crystal, space group, system, method, result
C4H5NO4S, P-1, -, GW (G0W0@r2SCAN), theoretical lowest direct band-gap energy E_dir 6.691 eV
silver tetracyanoborate, P-43m, +0.8% uniaxial deformation along [001], r²SCAN, theoretical lowest direct band-gap energy E_dir 4.623 eV
HgPbSe2 (mercury lead selenide), P-4m2, lattice fixed to that of HgPbS2, HSE, theoretical lowest direct band-gap energy E_dir 1.310 eV
SnGeSc4Se8, R3m, -, PBEsol0, theoretical lowest direct band-gap energy E_dir 2.180 eV
CdMg7S6Se2, P3m1, +3% biaxial (0001) strain at constant perpendicular cell length, GGA-PBEsol, theoretical lowest direct band-gap energy E_dir 2.160 eV
In2Al3AsP4, R3m, +1.6% biaxial strain in the (0001) plane, M08-HX, theoretical lowest direct band-gap energy E_dir 4.180 eV
In2Al2PAs3, Cmm2, (001) plane strained biaxially by +3%, HSE, theoretical lowest direct band-gap energy E_dir 1.577 eV; elastic strain energy 13.56 meV atom⁻¹; mean biaxial stress (tension positive) 2.849 GPa
CaMgSi2P4, I-4, -, HSE, theoretical lowest direct band-gap energy E_dir 2.018 eV; harmonic mean of the directional hole effective masses 0.463 mₑ
chromium hexafluoride, R-3, +1.5% biaxial (11-20) strain at constant perpendicular cell length, HSE, theoretical lowest direct band-gap energy E_dir 3.470 eV
CsSnH (cesium tin hydride), P2_1/m, -, r²SCAN, theoretical lowest direct band-gap energy E_dir 0.974 eV
LaAuO2 (lanthanum gold oxide), P2/c, -, MS2, theoretical lowest direct band-gap energy E_dir 1.147 eV
BaSrLaTaO6, Cm, -, sX-LDA, theoretical lowest direct band-gap energy E_dir 5.013 eV